RbLiGeF₆ [P312, no. 149]; r2SCAN+D3(BJ)-ATM; lowest Γ-point phonon frequency excluding acoustic modes (imaginary reported as negative) 67.36 cm-1; average ε∞ 1.876; long-wavelength index of refraction (isotropic average) 1.370; double refraction (ne − no) -0.003
HfSSe [P3m1, no. 156]; rVV10; lowest Γ-point phonon frequency excluding acoustic modes (imaginary reported as negative) 14.86 cm-1